Computed values

According to HISS, a near-interface C dangling bond with three Si back-bonds at SiO2 on both polar faces of 4H-SiC, in model 2 (1.0 Å into the 4H-SiC from interface 2, the C face, (000-1), of 4H-SiC against SiO2) (remark: one site in one model; one charge is only metastable; the same calculation in HSE06 failed its lab check) has a thermodynamic transition level ε(+1/0) relative to the 4H-SiC valence band maximum of -0.24 eV.